First-principles data

Calculations on the N_O–V_O complex in sapphire (aluminum oxide) (net spin 0 μB at charge +3 and 1 μB at charge +2, in a metastable form at charge +3) with r2SCAN (remark: one charge would lose its carrier to a band; such values missed their lab check) yield a relaxation energy (charge +2, from the geometry of charge +3) of 4.46 eV.
With DD-r2SCAN, we obtain for a V_Ge center in alpha-quartz germania (net spin 0 μB at charge 0 and 1 μB at charge -1, in a metastable form at charge 0) (remark: a lower electronic state was found; it has rearranged away from the named sites; one charge is never the lowest (negative U); from an extrapolated curve; such values missed their lab check) a relaxation energy (charge -1, from the geometry of charge 0) of 5.36 eV.
With r2SCAN, we obtain for the S_O–Zr_Si complex in low quartz (silicon dioxide) (net spin 1 μB at charge -1 and 0 μB at charge -2) (remark: it has rearranged away from the named sites; such values missed their lab check) a relaxation energy (charge -1, from the geometry of charge -2) of 2.08 eV.
Calculations on the Y_Zr–V_O complex in ordered Hf₀.₅Zr₀.₅O₂ [Pc, No. 7] (on the O site with 1 Hf + 2 Zr neighbours at a mean 2.11 Å, net spin 0 μB at charge -1 and 1 μB at charge -2, in a metastable form at charge -1) with HSE06 (remark: one charge is never the lowest (negative U); the pair isn't bound at some charges; such values missed their lab check) yield a relaxation energy (charge -1, from the geometry of charge -2) of 0.88 eV, a Huang Rhys factor (charge -1, from the geometry of charge -2) of 23, an effective phonon energy (charge -1, along the -1/-2 configuration coordinate) of 31 meV and an effective phonon energy (charge -2, along the -1/-2 configuration coordinate) of 29 meV.